At the r2SCAN+SOC level, a (001)-oriented surface of WTa$_2$ in Cmcm, no. 63 (9.2 Å slab) shows a mean density of states in a window of roughly ±0.2 eV centred on E$_F$ of 0.904 states/eV per atom.
At the BEEF-vdW level, a film with its surfaces parallel to the (11-20) planes of AlSr (thickness ≈ 9 Å, Sn substituted for the outermost Al) shows a work function of 3.46 eV.
At the r²SCAN level, Mg$_2$SiO$_4$ in P-3m1, no. 164 shows an a of 5.939 Å and a unit cell dimension c of 4.777 Å.
According to r²SCAN, a (11-20)-oriented surface of AlZnCu$_2$Sc$_4$ in R-3m, no. 166 (11.6 Å slab) has a mean density of states in a window of roughly ±0.2 eV centred on E$_F$ of 0.802 states/eV per atom.
According to HSE06, the point defect Fe$_\text{Co}$ in InCuCo in Cmcm, no. 63 (substitution level 1/8) has a mean density of states in a window of roughly ±0.4 eV centred on E$_F$ of 0.266 states/eV per atom, a spin polarisation in the vicinity of the Fermi level of -0.27 %, a total magnetic moment per cell of 1.415 μB and a maximum local spin moment of 3.298 μB.
At the HSE06 level, the neutral point defect Sn$_\text{Co}$ (9-fold site) in SnCoHf in P-62c, no. 190 (36-atom supercell, elemental reference states) (remark: doubtful: it includes the strain energy of another functional's geometry) shows an E$_f$ of 3.78 eV.
According to r2SCAN+D3(BJ), Ge4Ga4Bi4SeS3 in P3m1 has a cell volume per atom of 26.9 Å³/atom.
At the r²SCAN level, the neutral point defect Al$_\text{Pt}$ in AlPtV$_6$ in Pm-3, no. 200 (32-atom supercell, elemental reference states) shows an E$_f$ of 1.29 eV.
According to PBEsol, Ti4Ag2Al9Fe in Cmmm (middle pair) (remark: doubtful) has a defect–defect interaction energy (negative if attractive) of 0.132 eV.
According to HSE06, the neutral point defect Ti$_\text{Si}$ (site 1 of 2) in ordered TiNb$_4$Ge$_{1.5}$Si$_{1.5}$ in P1, no. 1 (32-atom supercell) has a mean density of states in a window of roughly ±0.4 eV centred on E$_F$ of 0.490 states/eV per atom.
According to r²SCAN, the neutral point defect Vac$_\text{Te}$ (6-fold site) in Ba$_3$Ge$_2$Te$_6$ in I4/mmm, no. 139 (33-atom supercell) has a mean density of states in a window of roughly ±0.4 eV centred on E$_F$ of 0.168 states/eV per atom.
At the PBEsol level, Rh in Fm-3m, no. 225 shows a mean density of states in a window of roughly ±0.4 eV centred on E$_F$ of 1.358 states/eV per atom.
According to PBEsol, the neutral point defect Vac$_\text{Sc}$ in ordered Sc$_{0.5}$In$_{0.25}$Ga$_{0.25}$N in Pmmm, no. 47 (32-atom supercell) (remark: doubtful: the moment doesn't fit the electron count, so bands are partly filled on this k-mesh) has a computed largest gap near E$_F$ of 0.352 eV and a computed occupied-unoccupied gap of 0.000 eV.
According to r²SCAN, a (001)-oriented surface of TiMgO$_3$ in P-1, no. 2 (10.1 Å slab) has an IP of 7.31 eV.
At the OFR2 level, a neutral Hf vacancy in HfNi2As2 in P-3m1 (30-atom cell) shows a mean density of states in a window of roughly ±0.4 eV centred on E$_F$ of 0.623 states/eV per atom.
At the r²SCAN level, a (101)-oriented surface of ordered TaW$_{0.8}$Mo$_{0.2}$ in P4/mmm, no. 123 (12.6 Å slab) shows a computed energy gap of 0.00 eV.
At the r²SCAN level, a (100)-oriented surface of SrO$_2$ in Immm, no. 71 (18.9 Å slab) shows a conduction band minimum below the vacuum level of 1.24 eV.
At the PET-MAD-S 1.6 (machine-learned potential) level, LiMgRh2Zn2 in P1 shows a formation energy per atom of -0.38 eV/atom.
At the r²SCAN level, a (001)-oriented surface of FeLaSi$_2$ in Cmcm, no. 63 (4.0 Å slab) (remark: doubtful) shows a work function of 3.62 eV.
According to r²SCAN, a sheet of W3MoS4Te4 has an IP of 5.22 eV.
At the r²SCAN level, the (11-20) surface of CuPt-ordered InGaSb2 in R3m (4.5 Å film) shows a surface formation energy of 0.39 J/m².
At the BEEF-vdW level, the point defect Ti$_\text{Zr}$ (9-fold site) in Ni$_2$Zr$_2$Si$_3$ in P2$_1$/m, no. 11 (substitution level 1/8) shows a mean density of states in a window of roughly ±0.4 eV centred on E$_F$ of 0.502 states/eV per atom.
According to HSEsol, a (100)-oriented surface of Al$_2$GaIn$_3$N$_6$ in C2, no. 5 (5.0 Å slab) has an IP of 5.69 eV.
According to PBEsol, the (010) surface of Pb6Se5 in C2/m (6.3 Å film) has a surface formation energy of 0.54 J/m².
At the r2SCAN+D3(BJ) level, the neutral point defect Vac$_\text{O}$ (5-fold site) in ZrYBa$_2$O$_6$ in C2/m, no. 12 (30-atom supercell, elemental reference states) (remark: doubtful: it includes the strain energy of another functional's geometry) shows an E$_f$ of -0.07 eV.
According to PBEsol, CuRhTi in I4mm, no. 107 has a mean density of states in a window of roughly ±0.4 eV centred on E$_F$ of 0.582 states/eV per atom.
According to WC, the point defect F$_\text{O}$ (2-fold site) in Rh$_2$PtCdO$_6$ in Cmmm, no. 65 (substitution level 1/24) has a mean density of states in a window of roughly ±0.4 eV centred on E$_F$ of 0.621 states/eV per atom.
At the PBEsol level, vanadium replacing Al (11-fold site) in Al$_3$Pt$_2$ in P-3m1, no. 164 (substitution level 1/27) shows a mean density of states in a window of roughly ±0.4 eV centred on E$_F$ of 0.246 states/eV per atom, a spin polarisation in the vicinity of the Fermi level of 17.72 %, a total magnetic moment per cell of 1.045 μB and a maximum local spin moment of 1.016 μB.
According to r²SCAN, Ir substituting for Sr in cubic perovskite SrFeO3 in Pm-3m (1 in 8) (remark: doubtful: the result may have an error that comes from the set-up or the analysis) has an average of the 12 shortest interatomic distances from the doping site of 2.569 Å.
At the PBEsol level, a (110)-oriented surface of PtRh$_4$Ta$_5$ in P4/mmm, no. 123 (8.0 Å slab) shows a surface formation energy of 2.95 J/m².
According to r2SCAN+rVV10, the point defect Bi$_\text{S}$ (site 4 of 4) in VWTa$_2$S$_8$ in P-6m2, no. 187 (substitution level 1/24) (remark: doubtful) has a total magnetic moment per cell of 4.398 μB.
At the PBEsol level, the point defect Pd$_\text{Ni}$ (6-fold site) in Ni$_4$YbB in P6/mmm, no. 191 (substitution level 1/24) shows a substitution energy of -0.38 eV.